Calculated properties

compound; symmetry; theory; remark; theoretical bandgap energy [eV]; experiment
MoSi2N4; R3m, rhombohedral; hybrid DFT (HSE06); -; 2.26; MoSi2N4 (P-6m2): band gap 1.94 eV (film, 2D layer grown by CVD)
LiPbNdIrO6; P21, monoclinic; hybrid DFT (HSE06); 4f levels left out; 1.16; -
Sr2RuO5; C2/c, monoclinic; hybrid DFT (HSE06); -; 1.73; -
K7Co7O16; P-4, tetragonal; r2SCAN+U; -; 1.47; -
Cu2MgO4; Imma, orthorhombic; r2SCAN+U; -; 0.00; -
BaIn2BiSb; P2/m, monoclinic; r2SCAN+rVV10; without spin-orbit coupling; 0.19; -
SrFe6Sb; C2/m, monoclinic; DFT (r2SCAN); -; 0.00; -
BiFe2SbO6; Cmc21; DFT (r2SCAN); -; 1.58; -